## AuPt$_{2}$ [P-3m1]
r2SCAN+SOC results
formation enthalpy: 0.03 eV atom⁻¹

## V$_{2}$ZrGe$_{2}$ [P4/mbm]
AM05 results
remark: doubtful: it includes the strain energy of another functional's geometry
formation enthalpy: -0.41 eV atom⁻¹